Computed values

Task: estimate the SevenNet-0 (machine-learned potential) result for RbK2NbO4 (I-42m, no. 121).
Answer: E_form -2.2 eV per atom

Task: estimate the HSE06 result for Nb3Mo5 (Fmmm, no. 69).
Answer: E_form -0.1 eV per atom